[MN15] InGaBP3 [P3m1], +0.5% biaxial strain in the (0001) plane: computed Eg^dir = 2.494 eV
[r2SCAN] Cd2PbSe3 [Imm2, orthorhombic], on the lattice of PbCd2S3: computed Eg^dir = 1.751 eV
[HSE06] cubic K2CsSb: computed Eg^dir = 1.596 eV [experimental value: band gap = 1.0 eV]
[HSE06] ordered Cd0.5Zn0.5S0.25Se0.75 [R3m, rhombohedral]: computed Eg^dir = 1.630 eV